DFT results

crystal, symmetry, theory, "maximum p-type power factor (direction-averaged, from a model fitted to full matrix elements) [μW/(cm K²)]"
ZnBe3Se4, P-43m, "a model fitted to full electron-phonon transport (PBEsol, on bands fitted to HSE06's, with spin-orbit coupling)", 14